DFT results

1. Ge(110), with one H on each top Ge atom, etch step (*Ge)(*GeH)GeCl2 + HCl(g) → (*Ge)GeCl3 + *GeH2 (HCl breaking the Ge-Ge chain bond; once the site has reacted with 1 HCl), 1.36 nm² cell: r2SCAN+rVV10 (remark: this method missed its lab check on barriers; a higher saddle may lie on the way; other bonds change too; the saddle covers only a later part of the step) activation barrier (from the adsorbed state) 1.54 eV, transition-state energy (relative to the separated reactants) 1.24 eV
2. α-cristobalite SiO$_2$(101) with single silanols (one OH per surface Si) at 4.9 per nm², reaction O-AlMeCl* + O3 → O-AlCl(CH2-OOOH)* (oxidant's insertion; following O-H* + AlMe2Cl → O-AlMeCl* + CH4; the grafted Al is bonded to one O and one OH of the surface), surface supercell of 1.63 nm²: r2SCAN+rVV10 (remark: not checked against measurements; one determinant describes ozone poorly; the saddle may be that of another motion) activation barrier (from the adsorbed state) 0.45 eV, transition-state energy (relative to the separated reactants) 0.03 eV, reverse barrier 2.19 eV, overall barrier (largest rise from any state to a later one) 0.45 eV